Calculated properties

| formula | symmetry | method | result |
|---|---|---|---|
| orthorhombic CrVO4 | Cmcm | Boltzmann equation in the hybrid HSE06 | ratio of coherences' conductivity κ_C to total lattice thermal conductivity at 300 K (Boltzmann equation, HSE06) 0.85 %; mode-averaged relative phonon linewidth ⟨Γ/ω⟩ (HSE06 + BTE, 300 K) 0.66 % |
| tetragonal LiBO2 | - | Boltzmann equation in the hybrid HSE06 | ratio of coherences' conductivity κ_C to total lattice thermal conductivity at 300 K (Boltzmann equation, HSE06) 1.35 %; ratio of the largest to the smallest principal lattice thermal conductivity at 300 K calculated with the HSE06 hybrid functional 1.07; phonon thermal conductivity κ_ph at 300 K in the direction of poorest heat conduction, calculated with HSE06 35.88 W/m·K; mean phonon Γ/ω (HSE06, 300 K) 0.8 %; average lattice thermal conductivity at 300 K from the Boltzmann transport equation (HSE06) 36.66 W/m·K |